* In3Al4As4Sb3 (space group R3m, #160): SevenNet-0 (machine-learned potential) elastic modulus C44 15.17 GPa, VRH Poisson's ratio 0.334, estimated Vickers hardness (empirical correlation) 2.722 GPa, polycrystalline P-wave velocity 3.967 km s⁻¹, isotropic aggregate V_S 1.982 km s⁻¹, elastic Debye temperature θ_D 215.8 K
* TaHf7N4 (space group P3m1, #156): MACE-MPA-0 (machine-learned potential) elastic modulus C44 75.29 GPa, VRH Poisson's ratio 0.293, polycrystalline P-wave velocity 4.969 km s⁻¹, isotropic aggregate V_S 2.690 km s⁻¹, elastic Debye temperature θ_D 360.3 K
* PtAl (space group R-3m, #166): SevenNet-l3i5 (machine-learned potential) elastic modulus C44 57.12 GPa, VRH Poisson's ratio 0.434, polycrystalline P-wave velocity 4.049 km s⁻¹, isotropic aggregate V_S 1.384 km s⁻¹, elastic Debye temperature θ_D 188.9 K
* CdHg5SSe5 (space group P3m1, #156): PET-MAD-S 1.6 (machine-learned potential) elastic modulus C44 12.53 GPa, VRH Poisson's ratio 0.363, polycrystalline P-wave velocity 3.037 km s⁻¹, isotropic aggregate V_S 1.406 km s⁻¹, elastic Debye temperature θ_D 153.5 K
* ordered GeSe0.5Te0.5 (space group P4/mmm, #123): PET-OMat-S (machine-learned potential) elastic modulus C44 17.50 GPa, VRH Poisson's ratio 0.252, polycrystalline P-wave velocity 4.018 km s⁻¹, isotropic aggregate V_S 2.312 km s⁻¹, elastic Debye temperature θ_D 261.3 K
* RuCu2Al3 (space group P-3m1, #164): SevenNet-l3i5 (machine-learned potential) elastic modulus C44 32.33 GPa, VRH Poisson's ratio 0.385, polycrystalline P-wave velocity 5.548 km s⁻¹, isotropic aggregate V_S 2.399 km s⁻¹, elastic Debye temperature θ_D 340.6 K
* Ni2AgAl4 (space group R3m, #160): EAM (force field) (remark: doubtful: it relaxed to a cell whose proportions differ from the given one's by over 8%) elastic modulus C44 33.14 GPa, VRH Poisson's ratio 0.337, polycrystalline P-wave velocity 5.351 km s⁻¹, isotropic aggregate V_S 2.650 km s⁻¹, elastic Debye temperature θ_D 357.1 K
* TaZnIn2 (space group P4/mmm): MACE-MPA-0 (machine-learned potential) elastic modulus C44 62.75 GPa, VRH Poisson's ratio 0.337, polycrystalline P-wave velocity 4.028 km s⁻¹, isotropic aggregate V_S 1.998 km s⁻¹, elastic Debye temperature θ_D 250.4 K
* Hf2MnFeIr2Al2 (space group P-4m2, #115): r²SCAN+rVV10 (remark: doubtful) elastic modulus C44 111.3 GPa, μ_orb of the most magnetic element 0.011 μ_B, VRH Poisson's ratio 0.334, polycrystalline P-wave velocity 4.639 km s⁻¹, isotropic aggregate V_S 2.317 km s⁻¹, elastic Debye temperature θ_D 312.4 K
* Ba2CuFeO3S (space group P4/nmm, #129): MACE-MPA-0 (machine-learned potential) elastic modulus C44 42.04 GPa, VRH Poisson's ratio 0.290, polycrystalline P-wave velocity 4.872 km s⁻¹, isotropic aggregate V_S 2.650 km s⁻¹, elastic Debye temperature θ_D 342.9 K
* MnScSb2 (space group P-3m1, #164): PET-OMat-S (machine-learned potential) elastic modulus C44 67.05 GPa, VRH Poisson's ratio 0.240, polycrystalline P-wave velocity 4.210 km s⁻¹, isotropic aggregate V_S 2.463 km s⁻¹, elastic Debye temperature θ_D 287.2 K
* Ca2TaZrO6 (space group R3, #146): MACE-MPA-0 (machine-learned potential) elastic modulus C44 62.98 GPa, VRH Poisson's ratio 0.328, polycrystalline P-wave velocity 6.054 km s⁻¹, isotropic aggregate V_S 3.061 km s⁻¹, elastic Debye temperature θ_D 432.0 K
* Ti3ZnIn2 (space group P4/mmm): PET-MAD-S 1.6 (machine-learned potential) elastic modulus C44 65.47 GPa, VRH Poisson's ratio 0.287, polycrystalline P-wave velocity 4.830 km s⁻¹, isotropic aggregate V_S 2.639 km s⁻¹, elastic Debye temperature θ_D 335.6 K
* Ni7Cu2 (space group P-62m): EAM (force field) elastic modulus C44 30.81 GPa, VRH Poisson's ratio 0.326, polycrystalline P-wave velocity 4.718 km s⁻¹, isotropic aggregate V_S 2.396 km s⁻¹, elastic Debye temperature θ_D 355.6 K
* NaScTe2 (space group R-3m): MACE-MPA-0 (machine-learned potential) elastic modulus C44 16.81 GPa, VRH Poisson's ratio 0.232, polycrystalline P-wave velocity 3.488 km s⁻¹, isotropic aggregate V_S 2.061 km s⁻¹, elastic Debye temperature θ_D 220.2 K
* Co2CuAl (space group P4/mmm, #123): r2SCAN (remark: doubtful) elastic modulus C44 140.3 GPa, VRH Poisson's ratio 0.365, polycrystalline P-wave velocity 5.593 km s⁻¹, isotropic aggregate V_S 2.578 km s⁻¹, elastic Debye temperature θ_D 384.0 K
* rock-salt ThN (space group Fm-3m): rVV10 elastic modulus C44 74.67 GPa, VRH Poisson's ratio 0.285, polycrystalline P-wave velocity 5.016 km s⁻¹, isotropic aggregate V_S 2.750 km s⁻¹, elastic Debye temperature θ_D 349.4 K [experimental value: Debye temperature = 284 K (calorimetric)]
* NiPt5Zn4 (space group P4/mmm, #123): MACE-MPA-0 (machine-learned potential) elastic modulus C44 78.94 GPa, VRH Poisson's ratio 0.335, polycrystalline P-wave velocity 4.224 km s⁻¹, isotropic aggregate V_S 2.106 km s⁻¹, elastic Debye temperature θ_D 289.8 K
* YMn2PbSi (space group I4mm, #107): MACE-MPA-0 (machine-learned potential) (remark: not the ground state) elastic modulus C44 59.82 GPa, VRH Poisson's ratio 0.246
* MoCu3Te4 (space group P-43m, #215): r2SCAN elastic modulus C44 21.72 GPa, VRH Poisson's ratio 0.283, polycrystalline P-wave velocity 2.798 km s⁻¹, isotropic aggregate V_S 1.538 km s⁻¹, elastic Debye temperature θ_D 173.2 K
* Mg4As2N (space group I4/mmm, #139): PET-OMat-S (machine-learned potential) elastic modulus C44 9.02 GPa, VRH Poisson's ratio 0.362, polycrystalline P-wave velocity 5.279 km s⁻¹, isotropic aggregate V_S 2.454 km s⁻¹, elastic Debye temperature θ_D 318.2 K
* Y6NbSe12 (space group R-3, #148): MACE-MPA-0 (machine-learned potential) elastic modulus C44 15.81 GPa, VRH Poisson's ratio 0.364, polycrystalline P-wave velocity 3.426 km s⁻¹, isotropic aggregate V_S 1.586 km s⁻¹, elastic Debye temperature θ_D 177.1 K
* ordered In0.4Ga0.6P0.8As0.2 (space group R3m, #160): PET-OMAD-S (machine-learned potential) elastic modulus C44 30.21 GPa, VRH Poisson's ratio 0.283, estimated Vickers hardness (empirical correlation) 5.240 GPa, polycrystalline P-wave velocity 4.963 km s⁻¹, isotropic aggregate V_S 2.728 km s⁻¹, elastic Debye temperature θ_D 319.7 K
* SiSe2 (silicon diselenide) (space group P-3m1, #164): PET-OMat-S+D3(BJ) (machine-learned potential) elastic modulus C44 13.03 GPa, VRH Poisson's ratio 0.275